ScTiNi4Al2 (Amm2) by HSE06 => calculated E$_g$ 0.00 eV
MgScRhPd (F-43m), (110) surface, 8.9 Å film by optB86b-vdW => calculated E$_g$ 0.00 eV
AlFe$_4$VSi$_2$ (R$\bar{3}$m, no. 166), (11$\bar{2}$0) face, 7.8 Å film by r²SCAN (remark: doubtful) => calculated E$_g$ 0.00 eV
AlCo$_2$Zr (Pm$\bar{3}$m, no. 221) by PBEsol => calculated E$_g$ 0.00 eV
ZnCu$_2$Au (F222, no. 22) by HSE06 => calculated E$_g$ 0.00 eV
NbTaTi$_2$C$_3$ (R3m, no. 160), (11$\bar{2}$0) face, 7.7 Å film by HSE06 => calculated E$_g$ 0.00 eV
In$_3$YLa$_2$Se$_4$S$_2$ (P$\bar{1}$, no. 2) by HSE06 => calculated E$_g$ 1.78 eV
Be$_2$Ge$_2$PSb$_3$ (C2, no. 5) by PBEsol => calculated E$_g$ 0.00 eV
Na4Ag2ICl5 (C2/m) by HSE06 => calculated E$_g$ 3.49 eV
ZrSc$_2$N$_3$, film, in (001) orientation,, about 10 Å thick ({110} on the underlying cubic axes), with In for the outermost Sc by LDA => calculated E$_g$ 0.00 eV
Sb$_3$As$_5$Se$_{12}$ (Pm, no. 6) by HSE06+D3 => calculated E$_g$ 0.97 eV
Pt$_5$Fe (P4/mmm, no. 123), (110) face, 5.8 Å film by HSE06 => calculated E$_g$ 0.00 eV